Simulation summary

r2SCAN+rVV10 gives Sc-doped wurtzite AlN with Sc on 27.1% of cation sites ((0001) film, in-plane biaxial strain -1%, a single quasi-random Al35Sc13N48 configuration) a crystal volume per cation-sublattice site of 22.38 Å³, a lattice constant ratio (c/a) of 1.583, a ⟨u⟩ of 0.3865 and a mean biaxial stress (tension positive) of -3.5 GPa.
r2SCAN+rVV10 predicts that polar o-HfO2 co-doped with cation-site Al (6.25%) and anion-site F (3.12%) (no applied stress, one quasirandom Hf30Al2O62F2 supercell, single-domain homogeneous reversal by way of the T phase (P4_2/nmc)) (remark: the tetragonal structure is distorted) has a volume per cation at the transition state of 33.19 Å³ and a calculated bandgap energy (at the transition state) of 5.13 eV.
r2SCAN+rVV10 gives layered hexagonal AlN doped with 50 cat% Sc, held flat (in-plane lattice fixed to that of wurtzite (0001) at 0% biaxial strain, one Al24Sc24N48 special quasirandom structure) a crystal volume per cation-sublattice site of 22.11 Å³, a lattice constant ratio (c/a) of 1.317 and a mean biaxial stress (tension positive) of -14.9 GPa.
r2SCAN+rVV10 predicts that wurtzite AlN with Sc on 33.3% of the cation sites ((0001) film at +3% biaxial strain, one quasi-random Al32Sc16N48 cell) has a crystal volume per cation-sublattice site of 23.32 Å³, a lattice constant ratio (c/a) of 1.420, a ⟨u⟩ of 0.4169 and a mean biaxial stress (tension positive) of 7.2 GPa.
r2SCAN+rVV10 gives B-doped wurtzite Al0.75Sc0.25N with B on 8.33% of cation sites ((0001) epitaxial film, 0% biaxial strain, alloy modeled by one Al32Sc12B4N48 SQS, polarization reversal of 48 formula units along the lowest path found without constraints) a volume per cation at the transition state of 21.86 Å³, a c/a ratio at the saddle point of 1.532 and a calculated bandgap energy (at the transition state) of 2.93 eV.
r2SCAN+rVV10 predicts that the polar Pca2₁ phase of ZrO2 with 6.25 cat.% Y and compensating vacancies on 1.56% of O sites ((111) film, in-plane biaxial strain +2%, a single quasi-random Zr30Y2O63 configuration) has a crystal volume per cation-sublattice site of 34.99 Å³, a mean polar off-site displacement of the anion sublattice from fluorite of 0.239 Å and a mean biaxial stress (tension positive) of 5.8 GPa.
r2SCAN+rVV10 gives polar orthorhombic (Pca21) Hf0.5Zr0.5O2 with Y on 3.12% of the cation sites, Gd on 3.12% of the cation sites and compensating vacancies on 1.56% of the O sites (stress-free, one quasi-random Hf15Zr15YGdO63 cell, uniform polarization reversal through the tetragonal structure) (remark: 4f levels left out) a volume per cation at the transition state of 33.88 Å³ and a calculated bandgap energy (at the transition state) of 4.15 eV.
r2SCAN+rVV10 gives La-doped wurtzite Al0.67Sc0.33N with La on 16.7% of cation sites ((0001) epitaxial film, -2% biaxial strain, alloy modeled by one Al24Sc16La8N48 SQS, polarization reversal of 48 formula units along the lowest path found without constraints) a volume per cation at the transition state of 26.05 Å³, a c/a ratio at the saddle point of 1.603 and a calculated bandgap energy (at the transition state) of 2.60 eV.